{"compound": "NiCr5Te8", "space_group": "P2/m", "method": "OFR2", "net spin moment [μB/atom]": 1.20}
{"compound": "CrMn2Cl6", "space_group": "C2/m", "method": "B1WC", "net spin moment [μB/atom]": 1.56}
{"compound": "Pd12MnHf3", "space_group": "P4/mmm", "system": "under +1.5% shear between [001] and [110]", "method": "r²SCAN", "net spin moment [μB/atom]": 0.28}
{"compound": "AlFeCu2O4", "space_group": "P-3m1", "system": "(10-10) biaxial strain, ε = +3%", "method": "HSE06", "net spin moment [μB/atom]": 0.12}
{"compound": "MnCaSb2", "space_group": "P4/nmm", "method": "LAK", "net spin moment [μB/atom]": 0.00}
{"compound": "HfVS3Te", "space_group": "P3m1", "method": "rev-vdW-DF2", "net spin moment [μB/atom]": 0.18}
{"compound": "plutonium monosulfide (PuS)", "space_group": "P63/mmc", "system": "starting prototype: NiAs", "method": "HSEsol", "net spin moment [μB/atom]": 2.91}
{"compound": "AlRuSr2Se6", "space_group": "Fm-3m", "method": "GGA-PBEsol", "net spin moment [μB/atom]": 0.17}
{"compound": "CuPtF4", "space_group": "Immm", "system": "uniaxial strain ∥ [100]: +3%", "method": "r²SCAN", "net spin moment [μB/atom]": 0.11}
{"compound": "Ni3FeV2", "space_group": "P4/mmm", "system": "using the Mn2FeNi3 cell parameters", "method": "LDA", "net spin moment [μB/atom]": 0.45}
{"compound": "TlMn3F7", "space_group": "Imma", "method": "PBE+U", "net spin moment [μB/atom]": 0.00}
{"compound": "MnBa2O3", "space_group": "P-3m1", "method": "HSE06", "net spin moment [μB/atom]": 0.83}
{"compound": "potassium hexafluororuthenate(V) (KRuF6)", "space_group": "R-3", "method": "vdW-DF-cx", "net spin moment [μB/atom]": 0.38}
{"compound": "Mn2TiSe6", "space_group": "P-3m1", "method": "rev-vdW-DF2", "net spin moment [μB/atom]": 0.61}
{"compound": "Au5Mo", "space_group": "P2/m", "system": "(001) biaxial strain, ε = +1.6%", "method": "r²SCAN", "net spin moment [μB/atom]": 0.00}
{"compound": "HfVSe3Te", "space_group": "Pm", "system": "spins alternating (001) planes", "method": "MVS", "net spin moment [μB/atom]": 0.03}
{"compound": "PbFe", "space_group": "P6/mmm", "method": "GGA-PBEsol", "net spin moment [μB/atom]": 1.11}
{"compound": "PdPtNi4Mn2", "space_group": "Pmmm", "system": "(001) biaxial strain, ε = +2.25%", "method": "r²SCAN", "net spin moment [μB/atom]": 1.39}
{"compound": "Ti2ReIr2CoAl2", "space_group": "P-4m2", "method": "LDA (VWN)", "net spin moment [μB/atom]": 0.00}
{"compound": "Al2Ni5Co", "space_group": "I4/mmm", "method": "HSE06", "net spin moment [μB/atom]": 0.51}
{"compound": "CoIn2SiO6", "space_group": "R3", "method": "HSE06", "net spin moment [μB/atom]": 0.30}
{"compound": "SnMnCd", "space_group": "P4/nmm", "method": "HSEsol", "remark": "not the ground state", "net spin moment [μB/atom]": 0.00}
{"compound": "Fe5Pd2Pt2", "space_group": "C2/m", "method": "LDA", "net spin moment [μB/atom]": 1.68}
{"compound": "Rh3Ni", "space_group": "R-3m", "method": "r²SCAN", "net spin moment [μB/atom]": 0.28}
{"compound": "VMo3S8", "space_group": "P-6m2", "system": "(0001) biaxial strain, ε = -0.75%", "method": "rev-vdW-DF2", "net spin moment [μB/atom]": 0.05}
{"compound": "ZnFeSr2O6", "space_group": "Fm-3m", "system": "at 9 GPa", "method": "r²SCAN", "net spin moment [μB/atom]": 0.40}
{"compound": "MnCu2Ba2O2Se2", "space_group": "I4/mmm", "method": "r²SCAN", "net spin moment [μB/atom]": 0.55}
{"compound": "AlMn3Ti2", "space_group": "Cmmm", "method": "GGA-PBEsol", "net spin moment [μB/atom]": 0.58}
{"compound": "IrUSi", "space_group": "Pnma", "system": "(001) biaxial strain, ε = +1%", "method": "GGA-PBEsol", "net spin moment [μB/atom]": 0.35}
{"compound": "Ga3MnMg2", "space_group": "R-3m", "method": "GGA-PBEsol", "net spin moment [μB/atom]": 0.00}
{"compound": "Cu2ErAs2", "space_group": "P-3m1", "method": "r²SCAN", "net spin moment [μB/atom]": 0.57}
{"compound": "Cu4Ni3Ru", "space_group": "Cmm2", "system": "under +3.38% shear between [010] and [100]", "method": "HSE06", "net spin moment [μB/atom]": 0.51}